monoclinic Ge$_2$SiF$_8$ (C2/m) by r2SCAN+rVV10 → ⟨q$_{Bader}$⟩(Ge) 1.59 e, ⟨q$_{Bader}$⟩(Si) 3.42 e, ⟨q$_{Bader}$⟩(F) -0.83 e
hexagonal ScNb$_4$S$_8$ (P6$_3$/mmc) by r²SCAN → unscreened intraband plasma energy 1.96 eV, smallest principal Drude plasma energy ħω_p 0.83 eV, lowest plasmon excitation energy 20.87 eV, solar absorptivity of the opaque material 67 %, light transmittance τ$_v$ of a 10 nm layer 42 %, hyperbolic window width 0.27 eV
monoclinic LaNi$_2$Sn$_2$ (P2$_1$/m) by r²SCAN → E$_f$ -0.6 eV atom⁻¹
monoclinic CoPd$_2$Te$_4$ (C2/m) by r²SCAN → highest spin moment in any atom-centred sphere 1.58 Bohr magnetons
tetragonal Hf$_4$FePd$_{15}$ (P4/mmm) by r²SCAN → atomic volume 16 Å3/atom
monoclinic Pd$_5$Ag$_2$Au$_5$ (C2/m) by r²SCAN → ⟨q$_{Bader}$⟩(Pd) 0.01 e, ⟨q$_{Bader}$⟩(Ag) 0.23 e, ⟨q$_{Bader}$⟩(Au) -0.11 e
Bi2IrSc6 (P-62m) by r²SCAN → atomic volume 23 Å3/atom
monoclinic La$_3$CoC$_4$ (C2/m) by r²SCAN → reflectance at 450 nm 38 %, reflectance at 550 nm 45 %, reflectance at 633 nm 49 %, reflectance at 650 nm 50 %
orthorhombic ordered Rb$_{0.5}$K$_{2.5}$OCl (Amm2) by r2SCAN+rVV10 → hull distance 38 meV per atom, cohesive energy 2.98 eV atom⁻¹, volumetric mass density 2.38 g/cm³
C13H14ClN (P21) by r2SCAN+rVV10 → number of electrons in occupied 2p states per C atom 2.9, mean energy of the filled carbon 2p states measured from the valence band edge -4.85 eV, number of electrons in occupied 1s states per H atom 0.6, mean energy of the filled hydrogen 1s states measured from the valence band edge -6.24 eV, number of electrons in occupied 2p states per N atom 3.8, mean energy of the filled nitrogen 2p states measured from the valence band edge -8.19 eV
orthorhombic LaY$_2$Ir (Pnma) by r²SCAN → magnetic moment per atom 0.1 Bohr magnetons per atom
tetragonal K$_2$BeSnSe$_4$ (I-4) by r²SCAN → r²SCAN bandgap excluding SOC 2.20 eV
rhombohedral Pm$_3$DyO$_6$ (R-3) by r²SCAN → Dy–O nearest-neighbor distance 2.25 Å, Pm–O nearest-neighbor distance 2.31 Å
monoclinic Bi$_5$Os$_2$O$_{12}$ (C2/m) by r2SCAN shifted to the HSE06 gap → refractive index for 589 nm light polarised at an angle of 20° to the b-axis 1.95, refractive index at 589 nm for light polarized at 33° to a 2.18, 589 nm refractive index for polarization 49° off the c-axis 2.78
cubic K$_2$Ca$_2$(SO$_4$)$_3$ (P2$_1$3) by r²SCAN → electron band mass 0.59 m_e
NbMn4Al (F-43m) by r²SCAN → Nb 4d projected DOS at the Fermi level (states/eV per Nb atom) 0.65, Mn 3d projected DOS at the Fermi level (states/eV per Mn atom) 0.83, Al 3p projected DOS at the Fermi level (states/eV per Al atom) 0.35
C10H19N2O5P (P-1) by r2SCAN+rVV10 → number of electrons in occupied 2p states per O atom 4.9, mean energy of the filled oxygen 2p states measured from the valence band edge -3.09 eV, number of electrons in occupied 2p states per N atom 3.8, mean energy of the filled nitrogen 2p states measured from the valence band edge -4.96 eV
orthorhombic Sr$_2$CaWN$_4$ (Pmn2$_1$) by r2SCAN with spin–orbit coupling → hole-band spin splitting 0.00 meV, conduction band spin-splitting energy 1 meV
cubic NiRhCuIn (F-43m) by r²SCAN → imaginary part of the dielectric constant due to interband transitions at 3 eV 8.9, imaginary part of the dielectric constant due to interband transitions at 5 eV 5.6
LaFe2SnO6 (P1) by r2SCAN+U → ⟨q$_{Bader}$⟩(La) 2.17 e, ⟨q$_{Bader}$⟩(Fe) 1.67 e, ⟨q$_{Bader}$⟩(Sn) 2.51 e, ⟨q$_{Bader}$⟩(O) -1.33 e
Y4Au3In (P4/mmm) by r²SCAN → E$_f$ -0.8 eV atom⁻¹
LaRu2As2 (I4/mmm) by r²SCAN → Ru quadrupolar coupling constant C$_Q$ (absolute value) 17.4 MHz, highest ν$_{NQR}$(Ru) 5.21 MHz, EFG tensor eigenvalue V$_{zz}$ for As 4.85 ×10²¹ V/m², EFG asymmetry (As) 0.00, As quadrupolar coupling constant C$_Q$ (absolute value) 36.5 MHz, highest ν$_{NQR}$(As) 18.2 MHz
orthorhombic Fr$_2$Pa$_2$S$_5$ (Cmce) by r2SCAN+rVV10 → Pa–S nearest-neighbor distance 2.73 Å, Fr–S nearest-neighbor distance 3.49 Å
MgSi23 (Pm-3n) by r²SCAN → bulk/shear modulus ratio 1.63, longitudinal elastic wave velocity (v$_l$) 8.37 km s⁻¹, S-wave velocity V$_S$ 4.86 km s⁻¹, Debye-averaged speed of sound 5.40 km s⁻¹, T$_{Debye}$ 573 K, κ$_{ph}$,min 1.3 W/m-K